DFT results

the gas-phase ligand exchange ZrCl4 + GeH4 → ZrHCl3 + GeH3Cl was studied in transition-state theory with Eckart tunneling on PW6B95-D3(BJ)//ωB97X-D3(BJ) (remark: not checked against measurements), where its log10(k_∞/cm³ molecule⁻¹ s⁻¹) at 100 °C equals -31.9, its log10(k_∞/cm³ molecule⁻¹ s⁻¹) at 200 °C equals -27.9, its log10(k_∞/cm³ molecule⁻¹ s⁻¹) at 300 °C equals -25.3 and its log10(k_∞/cm³ molecule⁻¹ s⁻¹) at 400 °C equals -23.4.
a single Rh adatom at an A step (with a square microfacet) of Ag(111) was studied in r2SCAN+rVV10 (remark: the adatom is metastable, as it's lower once it enters or rearranges the surface), where its E_step − E_terrace (adatom at the lower step edge) equals -0.995 eV.
Within BEEF-vdW on rev-vdW-DF2 geometries, an ordered monolayer of the amine C10H6F17N (R-NH2 → RNH2*, R = 1H,1H,2H,2H-perfluorodecyl) on Ta-terminated (0001) face of θ-TaN (areal density 3.84 nm⁻², 2-molecule supercell) (remark: not checked against measurements; the uncoated surface has a lower, rebuilt form) is found to have an average reaction energy per adsorbate (uncoated surface and gas as reference, negative = favourable) of -1.81 eV.
a V_O–Al complex (2 Al in place of 2 Hf adjacent to the vacancy) near the HfO2/SiO2 interface (both amorphous) (1.2 Å from interface 1 on the amorphous HfO2 side) was studied in HISS (remark: one site in one model; a metastable level in HSE06; a nearby site is lower; a lower state of another sort isn't counted; involves a charge at which the stack's own anions bond to each other; the same calculation in HSE06 missed its lab check), where its defect level (+2/+1) above E_V of a-HfO2 equals 2.01 eV.
Within RPBE on r2SCAN geometries, a ruthenium substitutional on iridium (Ru_Ir) in IrAl in Pm-3m (remark: not checked against measurements) is found to have a heat of solution of ruthenium (references: bulk Ru and bulk Ir) of -0.24 eV.
Within DD-r2SCAN, O on Sb's site in zinc-blende GaSb in F-43m (net spin 1 μB at charge 0 and 0 μB at charge -1, in a metastable form at charge -1) (remark: one charge is never the lowest (negative U); such barriers missed their lab check, and real ones can be far lower) is found to have an E_b,n (classical, CC diagram, q = 0 before capture) of 0.00 eV, a Marcus activation energy for electron capture by the defect in charge state 0 of 0.00 eV and a hole capture barrier from Marcus theory (initial charge state -1) of 0.06 eV.
Within hybrid DFT (HSE06), Ca on Ga's site next to F on N's site in wurtzite GaN in P63mc (charge 0, spin 1/2, about C1 symmetry, nucleus: N with 4 Ga at 1.93 to 1.96 Å, 1.96 Å from the atom with the most spin, the higher in isotropic coupling's size of 2 such) (remark: this charge is never the stable one) is found to have an isotropic part of the nitrogen-14 hyperfine tensor of 40.2 MHz, a ¹⁴N dipolar HFCC A_dip (A∥ = A_iso + 2A_dip) of 4.24 MHz, a ¹⁴N quadrupole coupling constant e²qQ/h of 0.16 MHz, an EFG asymmetry parameter η of 0.32, a spin-up minus spin-down electron count in the atom's Voronoi cell of 0.094 electrons and a N_s↑ − N_s↓ in the atom's PAW sphere of 0.014 electrons.
The complex formed by a beryllium substitutional on gallium and a vacant arsenic site (Be_Ga–Vac_As) in CuAu-I ordered InGaAs2 in P-4m2 (0 charge state, (001) monolayer superlattice of In and Ga planes approximating the largely random alloy) was studied in DFT (r2SCAN) (remark: the vacancy's electrons may be shared out unevenly), where its mean Bader charge per atom for 2 As atoms lying 2.8 Å from the defect center equals -1.05 e, its Bader atomic charge at a single As site (distance to defect centre: 2.9 Å) equals -1.06 e, its mean Bader charge per atom for 2 In atoms lying 3.1 Å from the defect center equals 0.50 e, its Bader atomic charge at a single Ga site (distance to defect centre: 3.9 Å) equals 0.60 e, its mean Bader charge per atom for 2 Ga atoms lying 4.2 Å from the defect center equals 0.68 e and its mean Bader charge per atom for 2 As atoms lying 4.2 Å from the defect center equals -0.67 e.